With r2SCAN+rVV10, we obtain for a surface Ti atom (bonded to 5 O, and to Cl of the adsorbate; 0.8 Å below the adsorbate-free surface's top heavy atom) beside intact adsorbed Cl2 on clean anatase TiO2(101) surface (coverage = 0.86/nm2) a shortest bond length Ti-O of 1.79 Å, a longest bond length Ti-O of 2.04 Å and a bond length Ti-Cl (to the adsorbate) of 2.84 Å.